HSE06 run on CaHF (space group Pmc21) finished: mean nearest-neighbour (NN) distance of hydrogen for a coordination number of 3 = 2.348 Å